DFT results

a ferroelectric Pca2_1 Hf$_{0.5}$Zr$_{0.5}$O$_{2}$(001) film sandwiched between Ti-terminated TiN(111) electrodes under short-circuit conditions (8 cation planes thick, ordered alloy, rock-salt TiN strained to fit the film, abrupt single-domain model, polarization counted from cubic fluorite, polarized from bottom to top, with one added H atom between cation planes 1 and 2 from the bottom, one per 79 Å², neutral cell, planes counted from the interface that the polarization points away from) was studied in r2SCAN+rVV10 (remark: not checked against measurements; the defect may be spread over several sites; the film became distorted at an interface), where its defect-induced band shift relative to the Fermi level in cation plane 7 equals 0.00 eV and its defect-induced band shift relative to the Fermi level in cation plane 8 equals 0.00 eV.